| Crystal | Space group | Case | Functional | Calculated min. direct gap [eV] |
|---|---|---|---|---|
| ordered Ge₀.₂₅Si₀.₇₅ | P-4m2 | - | PW91 | 0.649 |
| InAl3N4 | Pm | +4.5% biaxial strain in the (001) plane, other dimensions held | GGA-PBE | 1.645 |
| ordered Cd₀.₅Hg₀.₅BrI | Pmm2 | - | GW (G0W0 from LDA) | 2.517 |
| WMoO6 | - | sheet | HSE06@PBE | 3.860 |